{"formula": "ScSn", "sg": "Cmcm, No. 63", "xc": "r²SCAN", "magnetic moment [Bohr magnetons per atom]": 0.00}
{"formula": "CdAl2F8", "sg": "P42/n", "xc": "r2SCAN+rVV10", "magnetic moment [Bohr magnetons per atom]": 0.00}
{"formula": "Ge30Sb7", "sg": "P2/m, No. 10", "case": "(001) slab", "xc": "r²SCAN", "remark": "on (001), next to Ge", "DFT-r2SCAN reaction barrier for H2O dissociation starting from the free molecule and clean surface [eV]": 0.30, "dissociation barrier of adsorbed H2O (r2SCAN) [eV]": 0.65, "r2SCAN transition-state energy for H2O dissociation [eV]": 0.3, "energy of dissociatively adsorbed H2O with adjacent fragments, using the r²SCAN functional [eV]": -1.11}
{"formula": "Ag2InS4Tl", "sg": "I-4, No. 82", "xc": "r2SCANh", "volume per atom [Å3/atom]": 25.1}
{"formula": "Ca3S4Sn", "sg": "Pm-3m, No. 221", "xc": "r²SCAN", "ion-clamped dielectric constant (r²SCAN)": 11.49}
{"formula": "FePt2Zn", "sg": "I4/mmm", "case": "(114) surface", "xc": "r²SCAN", "surface energy σ [J m⁻²]": 1.93}
{"formula": "Cd3Cu8GaGdGe3Se12Te4", "sg": "Cm, No. 8", "xc": "r2SCANh", "volume per atom [Å3/atom]": 24.4}
{"formula": "Th4ZrAgIn2", "sg": "I4/mcm", "xc": "r²SCAN", "ΔHf [eV/atom]": -0.22}
{"formula": "Ge5KY4", "sg": "Cmcm, No. 63", "xc": "PBEsol", "bulk modulus B [GPa]": 46}
{"formula": "Ba6RuSn2", "sg": "Fm-3m, No. 225", "xc": "r2SCAN+rVV10", "volume per atom [Å3/atom]": 39.0}
{"formula": "Mn2Co11Pt7", "sg": "P-1", "case": "(011) surface", "xc": "r²SCAN", "surface energy σ [J m⁻²]": 1.97}
{"formula": "Cu4Ni7Zn", "sg": "P63, No. 173", "xc": "r²SCAN", "remark": "the magnetic order is undecided", "maximum local moment m_max [μB]": 0.70, "saturation magnetic polarisation Js [T]": 0.35, "unsigned degree of spin polarisation at EF [%]": 63, "lowest energy among non-FM spin configurations, referenced to FM [meV per magnetic atom]": 0.0}
{"formula": "B20 CoSi", "sg": "P213", "case": "(201) surface, no spin", "xc": "r²SCAN", "surface energy σ [J m⁻²]": 2.25}
{"formula": "Al4Li2MgTe8", "sg": "C2, No. 5", "xc": "the study of doping limits (r2SCAN+rVV10, against HSE06's band edges)", "p-type dopability limit above the valence band edge [eV]": 0.80, "n-type doping limit below the conduction band minimum [eV]": 1.19, "lower of the n-type and p-type doping limits [eV]": 0.80}
{"formula": "CaMgSe2", "sg": "R-3m, No. 166", "xc": "r2SCAN+rVV10", "donor level depth EC − ED (hydrogenic model) [meV]": 48.5, "effective Bohr radius of a hydrogenic donor [Å]": 11.1, "static dielectric constant for point-charge screening": 13.1}
{"formula": "Al3Co", "sg": "P63/mmc, No. 194", "case": "(11-20) slab, non-spin-polarized", "xc": "r²SCAN", "surface energy σ [J m⁻²]": 1.50}